crystal, symmetry, method, mean Bader charge (Ba) [e], mean Bader charge (Ru) [e], mean Bader charge (Zn) [e], mean Bader charge (P) [e]
ZnRuBaP, P4/nmm, r2SCAN, 1.22, -0.14, -0.41, -0.68